r²SCAN+rVV10 predicts that a single Ru adatom on Ta(110) with Au in a quarter of its top layer (remark: this method missed its lab check on metal adatoms; the added element's arrangement is assumed) has an Ead, free-atom reference (negative for exothermic adsorption) of -6.366 eV.

DFT (PBEsol) predicts that Cu/Cu(110), single adatom (remark: the same calculation in r2SCAN+rVV10 missed its lab check on metal adatoms) has an Ead, free-atom reference (negative for exothermic adsorption) of -3.695 eV.

DFT (PBEsol) predicts that a single Ru adatom on Mo(110) with Mn in a quarter of its top layer (remark: the same calculation in r2SCAN+rVV10 missed its lab check on metal adatoms; the added element's arrangement is assumed) has an Ead, free-atom reference (negative for exothermic adsorption) of -7.199 eV.

r²SCAN+rVV10 predicts that an isolated Rh adatom on Rh(111) with 0.25 ML of Ta substituted into the surface layer (remark: this method missed its lab check on metal adatoms; the program warned about an electronic state; the slab's magnetism may be an artefact; the added element's arrangement is assumed) has an Ead, free-atom reference (negative for exothermic adsorption) of -4.943 eV.

RPBE predicts that an adsorbed Ru monomer on a pseudomorphic Pd double layer on W(110) (remark: the same calculation in r2SCAN+rVV10 missed its lab check on metal adatoms; the adatom is metastable, as it's lower once it enters or rearranges the surface; the added element's arrangement is assumed) has an Ead, free-atom reference (negative for exothermic adsorption) of -3.741 eV.

r²SCAN+rVV10 gives a single W adatom on Ru(0001) with Ni in a quarter of its top layer (remark: this method missed its lab check on metal adatoms; the added element's arrangement is assumed) an Ead, free-atom reference (negative for exothermic adsorption) of -6.851 eV.

DFT (PBEsol) gives a Fe monomer on Ag(111) (remark: the same calculation in r2SCAN+rVV10 missed its lab check on metal adatoms) an Ead, free-atom reference (negative for exothermic adsorption) of -2.692 eV.

DFT (PBEsol) gives isolated Ni_ad on H:Si(100)-(2×1) (one Si–H bond per dimer atom) (remark: the same calculation in r2SCAN+rVV10 missed its lab check on metal adatoms; the adatom is metastable, as it's lower once it enters or rearranges the surface; it lies within the top layers, so is no ordinary adatom) an Ead, free-atom reference (negative for exothermic adsorption) of -5.031 eV.

DFT (PBEsol) predicts that a single Mo adatom on monolayer MoS2 under 3% of biaxial tension (remark: the same calculation in r2SCAN+rVV10 missed its lab check on metal adatoms) has an Ead, free-atom reference (negative for exothermic adsorption) of -3.546 eV.

r²SCAN+rVV10 gives an O monomer on Pt(111) (remark: not checked against measurements; the program warned about an electronic state) an Ead, free-atom reference (negative for exothermic adsorption) of -4.205 eV.

RPBE gives a N monomer on Co(0001) (remark: not checked against measurements) an Ead, free-atom reference (negative for exothermic adsorption) of -5.116 eV.

DFT (PBEsol) predicts that a single Rh adatom on diamond(111), with one H on each top C atom (remark: the same calculation in r2SCAN+rVV10 missed its lab check on metal adatoms; it has partly or wholly broken a bond of the surface) has an Ead, free-atom reference (negative for exothermic adsorption) of -2.097 eV.

RPBE gives an isolated Ir adatom on Ir(111) with 0.25 ML of Ge substituted into the surface layer (remark: the same calculation in r2SCAN+rVV10 missed its lab check on metal adatoms; the adatom is metastable, as it's lower once it enters or rearranges the surface; the adatom is partly embedded, or the surface buckles under it; the added element's arrangement is assumed) an Ead, free-atom reference (negative for exothermic adsorption) of -4.840 eV.

rev-vdW-DF2 gives B/TiN(100) (single adatom, bare surface) (remark: not checked against measurements) an Ead, free-atom reference (negative for exothermic adsorption) of -4.634 eV.